Calculated properties

| formula | symmetry | case | lab value | theory | remark | computed band gap [eV] |
|---|---|---|---|---|---|---|
| CdI2-type SiS2 | P-3m1 | at 2 GPa | - | HSE06+D3 | - | 2.23 |
| ordered LuSe₀.₈S₀.₂ | I4/mmm | - | - | SOGGA11 | - | 0.00 |
| HfTiZr₄Si₄ | P4/m | biaxially strained by +2% in the (001) plane, cell otherwise fixed | - | HSE03 | - | 0.00 |
| NbPd | P4/mmm | - | - | LAK | - | 0.00 |
| BiCrI₆ | C2 | - | - | HSE06 hybrid DFT | - | 1.79 |
| Ba₂CuSi₂O₇ | P4̄2₁m | under 2 GPa pressure | - | HSE06 hybrid DFT | - | 3.59 |
| Ba₄Zn₂N₂AsP | Pm | - | - | HSE06 hybrid DFT | - | 1.41 |
| Cs₂CuTlF₆ | Fm3̄m | - | - | PBEsol+DMFT | - | 0.00 |
| Sc4C3 | I-43d | - | - | M06-HF | - | 5.21 |
| MnCoBi₃ | Cmmm | [001], [010] shear strain component = +3.6% | - | DFT (PBEsol) | - | 0.00 |
| Y₃ScAl₄O₁₂ | Pm | - | - | DFT-LDA | - | 4.61 |
| Nb2NiPt | P2/m | - | - | r2SCAN meta-GGA | - | 0.00 |
| AlGaN2 | R-3m | - | - | evGW0@r²SCAN | - | 3.97 |
| C26H8F4N4S2 | P21/c | - | - | DFT-LDA | - | 0.25 |
| Cu2ZnGeS2Te2 | C2 | +1.2% biaxial strain in the (001) plane | - | DFT-LDA | doubtful: the gap is so narrow that the bands may be crossed or inverted | 0.06 |
| perovskite KTO | - | initially P4mm | band gap 3.6 eV (n-type) | HSE06 hybrid DFT | - | 3.47 |
| Au₆GeSO₈ | I4₁/amd | - | - | HSE06 hybrid DFT | - | 0.00 |
| Ti₅C₂N₃ | Immm | +3% biaxial strain parallel to (001) | - | HSE06 hybrid DFT | - | 0.00 |
| AuSnSb | P-43m | - | - | optPBE-vdW | - | 0.00 |
| ordered Ta₀.₇₅Nb₀.₂₅C | Fmm2 | lattice fixed to that of NbW₃C₄ | - | r2SCAN meta-GGA | - | 0.00 |
| HfZr₇C₄As | R3m | - | - | HSE06 hybrid DFT | - | 0.00 |
| Sr₂CuZn₂Sb₃ | P6₃/mmc | under 1.5 GPa pressure | - | HSE12 | - | 0.36 |
| Nb₂Cu₅Al | Pmmm | lattice fixed to that of Nb₂Ru₅Al | - | DFT (PBEsol) | - | 0.00 |
| Cd₂Sn₂STe₃ | Pmmm | - | - | HSE06 hybrid DFT | - | 0.00 |
| Sn₅ZnSe₃Te₃ | P3m1 | - | - | r2SCAN meta-GGA | - | 0.00 |
| Cd3P2O8 | P-1 | on the lattice of Cu3P2O8 | - | DFT (PBEsol) | doubtful: a control may not isolate what it is meant to, or may not be quite as described | 2.68 |
| Li7Nb12N24 | P-1 | on the lattice of Li7Nb12O24 | - | DFT-LDA | - | 0.00 |
| Li₇NbO₆ | R3 | - | - | DFT (PBEsol) | - | 3.83 |
| Zr₃TiSe | Pm3̄m | - | - | r2SCAN meta-GGA | - | 0.00 |
| LaLi₃Al₂ | P6/mmm | -0.5% axial strain in the [112̄0] direction | - | sX-LDA | - | 0.00 |
| HfTi4S10 | P-3m1 | +3% biaxial strain in the (0001) plane | - | rev-vdW-DF2 | doubtful: the gap is so narrow that the bands may be crossed or inverted | 0.03 |
| tetragonal CHN | - | - | - | DFT-LDA | doubtful: it relaxed to a cell whose proportions differ from the given one's by over 8% | 6.02 |